compound & symmetry & method & ω_max(Γ) without LO-TO splitting [1/cm] & wavenumber of the softest optical phonon [1/cm] & RMS phonon frequency [1/cm] \\
\hline
Sc5Zr4N10 & C2/m & DFT-r2SCAN & 621 & 93 & 383 \\